Computed values

Ir3O5 (Cmcm) / the learned potential PET-MAD, at its own relaxed structure and not DFT's / volume in a learned potential, at its own relaxed structure: 12.28 Å³ per atom / formation energy in a learned potential, at its own relaxed structures: -0.459 eV per atom / energy above rivals in a learned potential, at its own relaxed structures: 428 meV per atom
Nb2MnFe3 (P63/mmc) / r2SCAN / density: 8.22 g/cm³ / energy above competing phases: 36 meV/atom / cohesive energy: 5.05 eV/atom / states at Fermi level: 0.76 per eV per atom
SnSb2O7 (Cmmm) / r2SCAN+rVV10 / density: 5.73 g/cm³ / energy above competing phases: 202 meV/atom / cohesive energy: 4.33 eV/atom
HfTa2O7 (Cm) / r2SCAN+rVV10 / net magnetic moment: 0.00 μB/atom
NiTh4N4 (I4/mmm) / r2SCAN, quasi-harmonic to first order / thermal expansion along c at 300 K by r2SCAN: 7.1 10⁻⁶/K
MgScSbO5 (P-1) / r2SCAN+rVV10 / volume: 11.5 Å³/atom
HfGeAs2 (Pmm2) / r2SCAN+rVV10 / calculated band gap: 0.00 eV
ThC (C2/m) / r2SCAN / largest atomic moment: 0.04 μB / magnetisation: 0.05 T / size of the spin polarisation at Fermi level: 14 %
Hf2Se3 (Fddd) / r2SCAN / formation energy: -1.43 eV/atom
TcCCl7 (P-1) / r2SCAN+rVV10 / largest atomic moment: 1.86 μB / magnetisation: 0.00 T / lead of parallel spins over the best other order: -3 meV per magnetic atom
YZrIrO6 (P2/c) / r2SCAN / net magnetic moment: 0.00 μB/atom
InHf3N5 (P-1) / r2SCAN / net magnetic moment: 0.00 μB/atom